Calculated properties

Crystal; Method; Result
(10-15) ruthenium grain boundary with the atoms at its large-volume site and its small-volume site removed; PET-MAD (a learned potential); "ΔE_seg per defect -1.43 eV; grain boundary formation energy 2.43 J m-2; grain boundary expansion 0.510 angstrom"
Cu Σ9(221) grain boundary with a vacancy at the loose site; LDA (Quantum ESPRESSO, on a learned potential's structure); "ΔE_seg per defect -1.17 eV; grain boundary formation energy 1.04 J m-2"
Co Σ5(210) grain boundary with P at interstitial site 1; PET-OMATPES (a learned potential); "ΔE_seg per defect -1.97 eV; grain boundary formation energy -0.785 J m-2; grain boundary expansion 0.742 angstrom"
Σ3(112) twin boundary in molybdenum with one sulfur atom at interstitial position 1 and another replacing the host atom at the large-volume site in a 3-fold supercell; PET-MAD (a learned potential); "ΔE_seg per defect -0.872 eV; grain boundary formation energy -0.179 J m-2; grain boundary expansion 0.856 angstrom"
Sb substituting for Si in plane 3 (site 3, 4 Si neighbors) at the a-Ni0.50Si0.50/Si interface, sample 4; r2SCAN (our DFT code, on VASP's structure); "segregation energy with respect to a bulk site -0.781 eV; electron SBH shift -0.694 eV"
oxygen on Rh(111), after 1000 L of O2 at 250 K; r2SCAN (VASP, hop ceiling: 10); "adsorption energy of the last-adsorbed oxygen atoms -1.55 eV; average oxygen chemisorption energy -1.85 eV"
O migration step along Si⁰→Si²⁺→NH (NH-for-O substitution) at the interface of SiO2 with (001)-oriented silicon (model B, entry 33, 2.37 Å Si–Si bond, 143° Si–O–Si angle) with +1.0% applied strain; r2SCAN (CP2K, on a learned potential's structure); "formation energy referenced to the atom in crystalline Si -1.45 eV; reaction energy of the hop 4.27 eV"
As dopant occupying Si site 4 in plane 2 of an amorphous Ti0.50Si0.50 contact to Si (1 Ti and 4 Si nearest neighbors, sample 15); PET-MAD (a learned potential, unrelaxed); segregation energy with respect to a bulk site 0.16 eV
a (10-11) grain boundary in Ru with B in hole 1; PET-MAD (a learned potential); "ΔE_seg per defect -1.12 eV; grain boundary expansion 0.500 angstrom"
C_Si in the film at the a-Ti0.33Si0.67/Si interface (sample 3, site 10, neighbors: 4 Ti, 4 Si); r2SCAN (VASP, relaxed); "segregation energy with respect to a bulk site -1.14 eV; electron SBH shift -0.0889 eV; dopant-induced volume change ΔV 3.23 Å^3"
a Σ5(310) grain boundary in Cu, second form, with O in hole 2 and S for its tight atom; DFT-r2SCAN; "ΔE_seg per defect -1.21 eV; grain boundary formation energy -0.647 J m-2; grain boundary expansion 1.51 angstrom"
wide sample 1 of the Si0.5Ge0.5/amorphous Ti0.50(Si,Ge)0.50 interface with Sn in place of Si at site 1 of layer 2 (surrounded by 3 Ge and 1 Si); r2SCAN (VASP, relaxed, force limit: 0.01); "segregation energy with respect to a bulk site -0.092 eV; electron SBH shift -0.0196 eV; dopant-induced volume change ΔV 6.56 Å^3"